Calculated properties

SmCo(SeO₃)₂Cl in P1̄ was studied in r²SCAN+U, where its hole mass 9° off the a-axis equals 27 m_0 and its hole mass m_h at 13° off the b-axis equals 47 m_0.

Within r²SCAN, Fe₄Ir₃Pd in Pmmm is found to have a n(Fe 3d) per atom summed over filled states of 6.5, a centre of gravity of the occupied Fe 3d states with respect to the Fermi energy of -3.70 eV, a n(Ir 5d) per atom summed over filled states of 8.1, a centre of gravity of the occupied Ir 5d states with respect to the Fermi energy of -3.29 eV, a n(Pd 4d) per atom summed over filled states of 9.3 and a centre of gravity of the occupied Pd 4d states with respect to the Fermi energy of -3.84 eV.

Pr₃CCl₅ in C2/c was studied in r²SCAN+rVV10 (remark: 4f levels left out), where its band-gap shift per unit pressure equals -20.8 meV/GPa, its calculated volume deformation potential of the band gap a_V equals 0.81 eV, its calculated volume deformation potential of the minimum direct band gap equals 0.46 eV and its bulk modulus of elasticity equals 38.9 GPa.

ZnO in R3m was studied in r²SCAN, where its mean atoms-in-molecules (AIM) charge on Zn equals 1.28 e and its mean atoms-in-molecules (AIM) charge on O equals -1.28 e.

Within r²SCAN, GaSiP₃ in Pnma is found to have a n(Ga 4s) per atom summed over filled states of 1.1, a centre of gravity of the occupied Ga 4s states with respect to the Fermi energy of -7.55 eV, a n(Ga 4p) per atom summed over filled states of 1.9, a n(Si 3p) per atom summed over filled states of 2.4, a n(P 3p) per atom summed over filled states of 3.6 and a centre of gravity of the occupied P 3p states with respect to the Fermi energy of -4.21 eV.

Within r²SCAN, Zr₃Ti₂Sn₃ in P6₃/mcm is found to have a heat of formation of -0.59 eV per atom.

Within HSE, Na₂TlTaO₄ in I4̄2m is found to have a calculated energy gap of 4.64 eV.

La₆SbO₁₂ in R3̄ was studied in r²SCAN, where its net magnetic moment μ equals 0.05 Bohr magnetons per atom.

La2Pt3Zn4In in P-4m2 was studied in r²SCAN, where its absolute value of the nuclear quadrupole coupling constant of indium equals 107 MHz and its frequency of the uppermost In NQR line equals 17.8 MHz.

Within r²SCAN, Eu2ScSbO6 in Fm-3m is found to have a volume of 13.1 Å^3/atom.

Ba₃YZn₄ in P4/mmm was studied in r²SCAN, where its volume equals 30.4 Å^3/atom.

Within r²SCAN+rVV10, K2MgZrSe4 in P2/m is found to have a heat of formation of -1.56 eV per atom.